DFT (LDA) gives monoclinic Cl2ScY (No. 10) a density of electronic states g(E) within roughly 0.2 eV on either side of the Fermi level of 1.098 states/eV per atom.

DFT-PBEsol predicts that the (111) surface of Cu (Fm-3m) (22.7 Å film) has a density of electronic states g(E) within roughly 0.2 eV on either side of the Fermi level of 0.312 states/eV per atom.

PBE+D3(BJ) predicts that a sheet of PdTaNbS6 (Cm) (2 layers) has a density of electronic states g(E) within roughly 0.2 eV on either side of the Fermi level of 0.163 states/eV per atom.

DFT-PBE gives alpha-tin (remark: doubtful) a density of electronic states g(E) within roughly 0.2 eV on either side of the Fermi level of 0.078 states/eV per atom.